Calculated properties

| crystal | symmetry | functional | result |
|---|---|---|---|
| tetragonal Al4Rh5Zr | P4/mmm | r²SCAN | formation energy -1.09 eV/atom |
| tetragonal MnPt4Si3Sr2 | P-4m2 | r²SCAN | plasma frequency 3.23 eV; root-mean-square Fermi velocity 4.52 ×10⁵ m/s; product of resistivity and mean free path 23.2 ×10⁻¹⁶ Ω m²; smallest intraband plasma frequency 1.21 eV; maximum plasma frequency 3.87 eV; resistivity–mean free path product along the best axis 16.6 ×10⁻¹⁶ Ω m² |
| monoclinic SSn3Te2 | C2/c | HSE | theoretical E_g (with SOC) 0.08 eV |
| orthorhombic C5H8ClNO3 | P212121 | r²SCAN + spin-orbit coupling | spin splitting of the valence band 0.00 meV; conduction-band spin splitting 0.00 meV |
| Ba3In2Ge2 | C2/m | r²SCAN | V/N 34.1 Å³ per atom |
| orthorhombic F2K3Np2O5 | Cmcm | r²SCAN+U | net spin moment with SOC 0.95 μB per formula unit |
| YHfCu2Sn2 | P-3m1 | r²SCAN | R at λ = 450 nm 41 %; R at λ = 550 nm 45 %; R at λ = 633 nm 50 %; R at λ = 650 nm 50 % |
| triclinic C15H10BrFO | P-1 | r²SCAN+rVV10 | average electron effective mass 4.90 m₀ |
| tetragonal AlCuZr6 | I4/mmm | r²SCAN | R at λ = 450 nm 51 %; R at λ = 550 nm 53 %; R at λ = 633 nm 60 %; R at λ = 650 nm 61 % |
| monoclinic CaInO5Ta | C2/c | HSE | theoretical lowest direct bandgap 4.55 eV; theoretical E_g (with SOC) 4.31 eV; theoretical smallest same-k valence-to-conduction gap with SOC 4.56 eV |
| orthorhombic CsTe2Tl3 | Immm | r²SCAN+rVV10 | V/N 39.3 Å³ per atom |
| Rb4Ge(P2S6)2 | C2/c | r²SCAN+rVV10 | average electron effective mass 2.50 m₀ |